DFT results

[r2SCAN] TiTa2Sb [P42/mmc], Ti-site Mg, on 1 of 8 sublattice sites: average DOS within approximately ±0.4 eV of the Fermi level = 0.845 states/eV per atom
[r2SCAN+SOC] La2FeZnO6 [R-3]: average DOS within approximately ±0.4 eV of the Fermi level = 0.151 states/eV per atom, largest on-site spin moment = 3.517 μ_B, maximum magnitude of the site-projected orbital moment = 0.008 μ_B
[HISS] Nb5Ru [P4/mmm]: average DOS within approximately ±0.4 eV of the Fermi level = 0.647 states/eV per atom
[rev-vdW-DF2] Hf5Ti2C7 [P-1], P substituting for C (site 2 of 4), 1 in 14: average DOS within approximately ±0.4 eV of the Fermi level = 0.172 states/eV per atom
[r2SCAN+SOC] Zr5InPb3 [P63/mcm], Zr-site Sc (7-fold site), on 1 of 20 sublattice sites: average DOS within approximately ±0.4 eV of the Fermi level = 0.677 states/eV per atom
[PBEsol] Li2Ti2Pt2AlGa [P4mm]: average DOS within approximately ±0.4 eV of the Fermi level = 0.486 states/eV per atom, formation energy referenced to the P4/nmm phases of LiTiPtGa and LiTiPtAl = 1.954 meV per atom
[rev-vdW-DF2] PtNi3CuAl3 [P4mm]: average DOS within approximately ±0.4 eV of the Fermi level = 0.417 states/eV per atom
[r2SCAN] Zr2NiAu3Al2 [P3m1], Zr-site Ti (next to 6 Al, 7 Au and 1 Ni), dopant: Ti, 12.5%: average DOS within approximately ±0.4 eV of the Fermi level = 0.470 states/eV per atom